We ran r2SCAN+rVV10 on Na<sub>2</sub>Cs<sub>2</sub>B<sub>10</sub>O<sub>17</sub> (C2/c, no. 15) and found that its r2SCAN full-QHA average linear CTE at room temperature is 13.1 10⁻⁶/K, its degree of cancellation of the positive thermal expansivity contribution by negative-γ phonon modes at room temperature (r2SCAN meta-GGA) is 7 %, its minimum principal CTE α<sub>min</sub> at room temperature (r2SCAN) is -1.7 10⁻⁶/K and its highest linear thermal expansivity over all directions at room temperature from r2SCAN is 34.0 10⁻⁶/K.
We ran DFT (r2SCAN) on VP2 (C2/m) and found that its r2SCAN full-QHA average linear CTE at room temperature is 7.3 10⁻⁶/K and its degree of cancellation of the positive thermal expansivity contribution by negative-γ phonon modes at room temperature (r2SCAN meta-GGA) is 0.00 %.
When Co<sub>2</sub>CaSi<sub>2</sub> (I4/mmm, no. 139) is calculated with DFT (r2SCAN), the r2SCAN full-QHA average linear CTE at room temperature is 10.5 10⁻⁶/K and the degree of cancellation of the positive thermal expansivity contribution by negative-γ phonon modes at room temperature (r2SCAN meta-GGA) is 0.00 %.
When Ni<sub>3</sub>MgSi<sub>2</sub> (P6<sub>3</sub>/mmc, no. 194) is calculated with DFT (r2SCAN), the r2SCAN full-QHA average linear CTE at room temperature is 14.4 10⁻⁶/K, the degree of cancellation of the positive thermal expansivity contribution by negative-γ phonon modes at room temperature (r2SCAN meta-GGA) is 0.00 %, the minimum principal CTE α<sub>min</sub> at room temperature (r2SCAN) is 9.2 10⁻⁶/K and the highest linear thermal expansivity over all directions at room temperature from r2SCAN is 21.7 10⁻⁶/K.
When ilmenite-type calcium tin oxide is calculated with DFT (r2SCAN), the r2SCAN full-QHA average linear CTE at room temperature is 7.0 10⁻⁶/K, the degree of cancellation of the positive thermal expansivity contribution by negative-γ phonon modes at room temperature (r2SCAN meta-GGA) is 1 %, the minimum principal CTE α<sub>min</sub> at room temperature (r2SCAN) is 5.5 10⁻⁶/K and the highest linear thermal expansivity over all directions at room temperature from r2SCAN is 9.5 10⁻⁶/K.
We ran r2SCAN+rVV10 on MgCdZn2Te4 (I-42m) and found that its r2SCAN full-QHA average linear CTE at room temperature is 7.2 10⁻⁶/K and its degree of cancellation of the positive thermal expansivity contribution by negative-γ phonon modes at room temperature (r2SCAN meta-GGA) is 28 %.
We ran DFT (r2SCAN) on RuSi4P4 (P1) and found that its r2SCAN full-QHA average linear CTE at room temperature is 4.8 10⁻⁶/K and its degree of cancellation of the positive thermal expansivity contribution by negative-γ phonon modes at room temperature (r2SCAN meta-GGA) is 1 %.
When RuNdCa<sub>2</sub>O<sub>6</sub> (Pc, no. 7) is calculated with r2SCAN+rVV10, the r2SCAN full-QHA average linear CTE at room temperature is 8.4 10⁻⁶/K and the degree of cancellation of the positive thermal expansivity contribution by negative-γ phonon modes at room temperature (r2SCAN meta-GGA) is 0.00 %.
We ran DFT (r2SCAN) on Eu2IrGa3 (P63/mmc) and found that its r2SCAN full-QHA average linear CTE at room temperature is 16.4 10⁻⁶/K and its degree of cancellation of the positive thermal expansivity contribution by negative-γ phonon modes at room temperature (r2SCAN meta-GGA) is 0.00 %.
When Ga<sub>2</sub>Hg<sub>3</sub>S<sub>6</sub> (R3, no. 146) is calculated with r2SCAN+rVV10, the r2SCAN full-QHA average linear CTE at room temperature is 8.5 10⁻⁶/K and the degree of cancellation of the positive thermal expansivity contribution by negative-γ phonon modes at room temperature (r2SCAN meta-GGA) is 19 %.
When alpha-sodium metaaluminate is calculated with DFT (r2SCAN), the r2SCAN full-QHA average linear CTE at room temperature is 11.5 10⁻⁶/K and the degree of cancellation of the positive thermal expansivity contribution by negative-γ phonon modes at room temperature (r2SCAN meta-GGA) is 0.00 %.
We ran DFT (r2SCAN) on calcite-type gallium borate and found that its r2SCAN full-QHA average linear CTE at room temperature is 6.2 10⁻⁶/K and its degree of cancellation of the positive thermal expansivity contribution by negative-γ phonon modes at room temperature (r2SCAN meta-GGA) is 0.00 %.